Calculated properties

the reaction SiH3CH3* → SiH2CH3* + H* on Si-terminated tetragonal WSi2(112) precovered with 18.5 W per nm², 1.24 nm² cell
functional: RPBE//rev-vdW-DF2
remark: an adsorbed state may be short-lived; the barrier may be far too high, as the path may not begin at the reactant's lowest pose; the layer is metastable; the barrier may be far too high, as the top wasn't joined to the reactant; no saddle, as the path falls straight to the products
energy of the highest point on the proposed reaction path with respect to the isolated adsorbed products: 1.66 eV